Calculated properties

Q: What does r2SCAN meta-GGA give for the neutral copper vacancy in PdCuS2 (C2/m, monoclinic) (copper-rich environment)?
A: The E_form is 0.25 eV.

Task: estimate the r2SCAN meta-GGA result for Cr in dilute solid solution in Nb5TiC6 (C2/m, monoclinic).
Answer: dilute heat of solution of Cr 0.46 eV, heat of solution of chromium at its solubility limit 0.46 eV and ΔV per Cr atom -3.2 Å3

Task: estimate the the study of a defect (r2SCAN+rVV10, against HSE06's band edges) result for iron on the copper site in Ga2Cu2Te3S (C2, monoclinic).
Answer: ΔE_f of the defect at midgap under optimal growth conditions for its formation 0.66 eV

Task: estimate the r2SCAN meta-GGA result for Sc6AsS3 (C2/m, monoclinic).
Answer: Wulff-averaged surface energy 0.778 J/m², fractional area of the dominant set of symmetry-equivalent faces on the Wulff polyhedron 67 %, equilibrium morphology flatness 1, elongation of the equilibrium morphology 1.02, equilibrium morphology sphericity 0.81 and formation energy at a particle size of 5 nm -1.411 eV per atom

Task: estimate the r2SCAN meta-GGA result for WMnN2 (Pbcm, orthorhombic).
Answer: noncollinear stabilization energy relative to the most stable collinear configuration 0.0 meV per magnetic atom, stabilisation energy of non-collinear magnetic order at fixed crystal structure 0.0 meV per magnetic atom, energy lowering from the most stable planar or collinear to a non-coplanar spin structure 0.0 meV per magnetic atom, energy gain of the lowest magnetic state found (collinear or noncollinear) over the trial's own order 0.0 meV per magnetic atom, m_net per magnetic atom (spins free to rotate) 0.00 μ_B and μ₀M (noncollinearity allowed) 0.00 T

Task: estimate the r2SCAN meta-GGA result for ZnTi5N6 (C2/m).
Answer: heat of formation -1.61 eV per atom

Task: estimate the HSE06 hybrid DFT result for Sr3Nb2O8 (R-3m).
Answer: computed band gap E_g 5.82 eV

Q: What does HSE06 hybrid DFT give for CuAlP2S6 (R3)?
A: The computed band gap E_g is 3.19 eV.

Q: What does HSE06 hybrid DFT give for Li2SrSiS4 (I-42m)?
A: The magnetic moment is 0.00 Bohr magnetons per atom.

Q: What does r2SCAN meta-GGA give for MgCN2 (R-3m)?
A: The density is 2.47 g/cm3 and the cohesive energy (E_coh) is 5.48 eV per atom.

Task: estimate the HSE06 hybrid DFT result for CuHg2GaS4 (I-4).
Answer: magnetic moment 0.00 Bohr magnetons per atom

Task: estimate the r2SCAN+rVV10 result for a BeHg3S4(001) slab (I-42m, tetragonal).
Answer: surface energy 0.43 J/m²

Q: What does r2SCAN+rVV10 give for CaSb4Te7 (P-3m1, trigonal)?
A: The magnetic moment is 0.00 Bohr magnetons per atom.

Q: What does r2SCAN meta-GGA give for Ga in dilute solid solution in Co6Fe (C2/m, monoclinic)?
A: The dilute heat of solution of Ga is -0.31 eV, the heat of solution of gallium at its solubility limit is 0.31 eV and the ΔV per Ga atom is 1.6 Å3.

Task: estimate the r2SCAN meta-GGA result for Ni3Co2 (I4/mmm, tetragonal).
Answer: largest atomic magnetic moment 2.01 μ_B, μ_0M 1.29 T, magnitude of the spin polarization at the Fermi level 63 % and E(lowest non-FM order) − E(FM) 33 meV per magnetic atom
Experimentally, Ni0.6Co0.4 (alloy, fcc, Fm-3m) has a saturation magnetisation of 1.16 T.

Task: estimate the r2SCAN meta-GGA result for BiGa2P (I-42d, tetragonal).
Answer: ε_∞ (r2SCAN) 17.33

Task: estimate the G₀W₀@r2SCAN (with r2SCAN's spin-orbit coupling added) result for Cd2Sn2BiP3 (C2).
Answer: computed minimum direct band gap (G0W0+SOC) 0.35 eV and computed minimum direct gap minus fundamental gap from G0W0 with spin-orbit coupling 0.00 eV

Q: What does r2SCAN meta-GGA give for GaAl8 (I4/mmm)?
A: The incompressibility is 89 GPa.

Q: What does r2SCAN+U give for VAcO4 (I4_1/amd, tetragonal)?
A: The incompressibility is 106 GPa.

Task: estimate the r2SCAN meta-GGA result for BeTa6Zr6 (Fd-3m, cubic) (non-spin-polarized).
Answer: heat of formation 0.06 eV per atom

Q: What does r2SCAN meta-GGA give for TeSe (P1)?
A: The heat of formation is -0.01 eV per atom.

Q: What does r2SCAN+U, scaled to measurement give for CdMgSeS (Pca2_1, orthorhombic)?
A: The r²SCAN+U emission energy E_em of Mn²⁺ is 2.31 eV.

Task: estimate the r2SCAN+rVV10 result for a BeZnO2(100) slab (Pna2_1, orthorhombic) (remark: about 0.5 eV more on a face of like energy).
Answer: depth of the valence band maximum below the vacuum level in semilocal DFT 6.71 eV and CBM depth below vacuum (semi-local functional) 3.20 eV

Q: What does r2SCAN+rVV10 give for ferroelectric orthorhombic HfO2?
A: The heat of formation is -3.85 eV per atom.
In the lab, HfO2 (phase not stated) shows a formation enthalpy of -1140 kJ/mol (298 K).